| compound | system | functional | electric quadrupole interaction constant eQV_zz/h of O-17 [MHz] | net spin within the atom's Voronoi cell [electrons] |
|---|---|---|---|---|
| monoclinic hafnia | point defect Os_Hf, charge -1, spin 1/2, about C1 symmetry, nucleus: O with 3 Hf at 2.12 to 2.26 Å and 1 Os at 2.18 Å, 2.18 Å from the atom with the most spin | r²SCAN on HSE06 geometries | -2.49 | 0.022 |
| α-aluminum oxide | point defect Sc_Al, charge -1, spin 1/2, about C1 symmetry, nucleus: O with 4 Al at 1.85 to 1.98 Å, 3.31 Å from the atom with the most spin | r²SCAN on HSE06 geometries | 2.20 | 0.022 |